Computed values

formula; symmetry; theory; result
C22H23ClN2O3; P1; r2SCAN+rVV10; "N 2p electron count per atom (filled states) 3.4; VBM-referenced center of mass of the occupied N 2p partial DOS -4.08 eV; Cl 3p electron count per atom (filled states) 5.0; VBM-referenced center of mass of the occupied Cl 3p partial DOS -3.47 eV"
Ca4Pd; I41/amd; r2SCAN; "Pd 4d electron count per atom (filled states) 9.7; occupied Pd 4d band centre relative to E_F -3.21 eV"
Ga2RhC4O4Cl7; P-1; r2SCAN+rVV10; "Ga 4s electron count per atom (filled states) 0.9; VBM-referenced center of mass of the occupied Ga 4s partial DOS -8.40 eV; Ga 4p electron count per atom (filled states) 0.9; VBM-referenced center of mass of the occupied Ga 4p partial DOS -3.29 eV; Rh 4d electron count per atom (filled states) 8.0; VBM-referenced center of mass of the occupied Rh 4d partial DOS -2.43 eV"
ScRh2Si3 (scandium rhodium silicide); I4/mmm; r2SCAN; "Sc 3d electron count per atom (filled states) 1.7; occupied Sc 3d band centre relative to E_F -2.04 eV; Rh 4d electron count per atom (filled states) 8.4; occupied Rh 4d band centre relative to E_F -3.45 eV; Si 3p electron count per atom (filled states) 2.8; occupied Si 3p band centre relative to E_F -3.81 eV"